Computed values

binary-encounter-Bethe (BEB) theory on Hartree-Fock orbitals with an ωB97M-V threshold run on gaseous Ga(NEtMe)3, name: tris(ethylmethylamido)gallium (remark: not checked against measurements) finished: peak total electron-impact ionization cross section = 33.4 Å², electron energy at the peak of the ionization cross section = 77 eV
r²SCAN+rVV10 run on bare W(110) surface, MoO2Cl2 adsorbed on a full inhibitor layer of butanal (bound by butanal → C4H7O* + ½ H2; 4.0 per nm²), supercell area of 1.48 nm² finished: shortest distance from the molecule's Mo to an inhibitor's O = 2.12 Å, shortest distance from the molecule's O to the surface's W = 1.91 Å, height of the precursor's Mo above the undisturbed layer's top heavy atom = -1.0 Å, net Bader charge of the adsorbed molecule = -0.72 e
HSE06-D3(BJ)//r²SCAN+rVV10 run on α-cristobalite SiO2(101) with a single-silanol density of 4.9 × 10^14 cm⁻², etch step F2(g) → F (near the surface, with no covalent bond to it) + F (on the site's own Si), with none of the surface's bonds parted, where F isn't free, but shares its unpaired electron with O, 2.1 Å away (the first reaction of F2 near the Si-O back bond of (*O)3SiF), cell area 1.63 nm² (remark: r2SCAN+rVV10 missed its lab check on barriers; a lower path may exist; a spin crossing wasn't calculated; another bond may react more easily) finished: activation barrier (from the adsorbed state) = 2.11 eV, transition-state energy (relative to the separated reactants) = 2.05 eV, overall barrier (largest rise from any state to a later one) = 2.11 eV
rev-vdW-DF2 run on pristine Mo(110), ordered monolayer of the carboxylic acid C5H10O2 (R-COOH → RCOO* + ½ H2, R = butyl), molecules packed at 3.58 per nm², 1 to a cell (remark: a carboxylate has bent over, and binds through its carbon too) finished: number of gauche bonds in the tails = 0 per cell, mean number of bonds to the surface = 6 per molecule, mean bond length from the molecule's O to the surface's Mo = 2.17 Å, mean bond length from the molecule's C to the surface's Mo = 2.40 Å
LDA run on wurtzite-structure AlN alloyed with B at 25% cation-site occupancy, B atoms filling entire columns along c, Al36B12N48 supercell, zero stress, monodomain (remark: not checked against measurements) finished: elastic constant C11 = 452 GPa, elastic constant C12 = 161 GPa, elastic constant C13 = 134 GPa, elastic constant C33 = 386 GPa, elastic constant C44 = 142 GPa
rev-vdW-DF2 run on Al(CH3CH(CH2)CH3)2(dmap) adsorbed on Al/Ni-terminated NiAl(110), dmap: 1-dimethylamino-2-propoxide (remark: this method missed its lab check on binding energies) finished: harmonic free energy of adsorption at 10 Pa (200 °C) = -0.32 eV, harmonic free energy of adsorption at 10 Pa (300 °C) = -0.01 eV, harmonic free energy of adsorption at 10 Pa (400 °C) = 0.29 eV
PBEsol on rescaled r²SCAN geometries run on titanium disilicide [No. 70], freestanding 0.64 nm (001) film, a < b < c, 3 atomic layers thick, ordered O adlayer on the top surface at 5.1 atoms/nm² finished: density of states at the Fermi level (per atom of the conductor) = 0.480 states/(eV atom)
LAK on r²SCAN geometries run on non-crystalline In-Zn oxide of metal composition In:Zn = 1:1, O atom (bonded to 3 In and 1 Zn; 3.41 Å from the defect) at interstitial H (charge +1; as a hydroxyl; nearest metals Zn at 2.3 Å, Zn at 2.5 Å, In at 2.6 Å, Zn at 2.9 Å and In at 2.9 Å) (remark: such values missed their lab check; a learned potential made the glass) finished: quadrupole coupling C_Q of ¹⁷O = -1.98 MHz
r²SCAN+rVV10 run on AlCl3 adsorbate on hydroxylated monoclinic HfO2(-111) with surface densities of 2.3 nm⁻² terminal OH, 2.3 nm⁻² bridging OH and 2.3 nm⁻² H2O, intact molecule, surface coverage 0.76 nm^-2 (remark: a bond of the surface opens) finished: deformation energy of the surface = 2.45 eV, deformation energy of the adsorbate = 2.48 eV, interaction energy of the deformed adsorbate and surface = -7.93 eV, nonlocal dispersion term of the adsorption energy = -0.45 eV, zero-point energy change on adsorption = 0.04 eV, highest harmonic wavenumber of the adsorbate = 665 cm-1
PBEsol ΔSCF on r²SCAN+rVV10 geometries run on bare, unpassivated (100) TiN, O atom (bonded to C, and to Ti of the surface; O-C 1.24 Å, O-surface Ti 2.10 Å) of intact adsorbed W(CO)6, coverage 0.86 × 10¹⁴ cm⁻² (remark: its lab check passed, but had no case like this) finished: core-level O 1s binding energy (from the Fermi level, calibrated to one measured line) = 531.80 eV
r2SCAN run on hexagonal lanthana [No. 164], Ag_La (remark: this charge state isn't settled) finished: distance from the Ag atom to its nearest neighbour, O (charge +3) = 1.99 Å, displacement of the Ag atom from the lattice site (charge +3) = 1.03 Å
scalar-relativistic Hartree-Fock run on F–Ne pair (neutral atoms, isolated), lowest-energy spin-unrestricted solution found (remark: unlike r2SCAN's) finished: net number of unpaired spins (0.4 Å apart) = 5, net number of unpaired spins (0.45 Å apart) = 3